DFT results

Formula & Space group & Functional & Result \\
\hline
rhombohedral Li$_8$TaNb$_7$O$_{24}$ & No. 146 & HSE06 & theoretical density 5.01 g/cm^3; energy relative to competing phases 1 meV per atom \\
tetragonal Cd$_2$SnSiAs$_4$ & No. 82 & r²SCAN & theoretical density 5.34 g/cm^3; energy relative to competing phases 3 meV per atom \\
tetragonal LiSc$_2$Mg$_8$ & No. 139 & r²SCAN & theoretical density 1.98 g/cm^3; energy relative to competing phases 9 meV per atom; cohesive energy 2.15 eV/atom; total DOS at the Fermi energy 0.58 per eV per atom \\
trigonal Zr$_2$TiC$_3$ & No. 164 & r²SCAN & theoretical density 6.09 g/cm^3; energy relative to competing phases 56 meV per atom; cohesive energy 7.42 eV/atom; total DOS at the Fermi energy 0.13 per eV per atom \\
TlBi2O6 & P42/mnm & HSE06 & theoretical density 9.23 g/cm^3; energy relative to competing phases 80 meV per atom \\
rhombohedral TiWC$_2$ & No. 166 & r²SCAN & theoretical density 10.42 g/cm^3; energy relative to competing phases 110 meV per atom; cohesive energy 7.47 eV/atom; total DOS at the Fermi energy 0.29 per eV per atom \\
schafarzikite-type NiSb$_2$O$_4$ & - & r²SCAN & theoretical density 5.79 g/cm^3; energy relative to competing phases -20 meV per atom; cohesive energy 4.38 eV/atom \\
triclinic CaSb$_3$ & No. 2 & r2SCAN+rVV10 & theoretical density 5.65 g/cm^3; energy relative to competing phases 15 meV per atom; cohesive energy 3.18 eV/atom; total DOS at the Fermi energy 0.05 per eV per atom \\